Calculated properties

Compound; System; Functional; Remark; Bond length d(Mo-O) [Å]; Minimum bond distance r_min(Mo–Mo) [Å]; Largest bond length d(Mo–Mo) [Å]; Mo(surface)-O(adsorbate) bond distance [Å]
Mo(110) surface with a 1/2 ML (2×1) oxygen overlayer in threefold sites; "surface Mo atom (bonded to O and 10 Mo, and to O of the adsorbate; 1.1 Å below the adsorbate-free surface's top heavy atom; one of 3 alike) beside intact adsorbed RuO4, adsorbate coverage of 0.89 per nm²"; r2SCAN+rVV10; "partly dissociated, with a bond stretched by over 18%; at best metastable, as a reacted form is lower; a bond of the surface opens"; 2.04; 2.61; 3.24; 2.25